DFT results

LAK with a full core hole on r2SCAN geometries predicts that the mean spectrum of 8 random O atoms in InGaZnO₄ (amorphous, low density, 5.53 g/cm³) (melt-quench model no. 3, without defects, 1 eV smearing, energy calibration from the experimental ZnO peak position) (remark: such values missed their lab check; a learned potential made the glass) has an O K-edge absorption onset at a cross section of 0.25 Mb of 531.95 eV, an O K-edge XAS centroid (528–548 eV) of 538.48 eV, an energy of the 1st of 2 peaks in the oxygen K-edge X-ray absorption spectrum of 534.6 eV and an O K-edge photoabsorption peak location (no. 2 of 2) of 538.6 eV.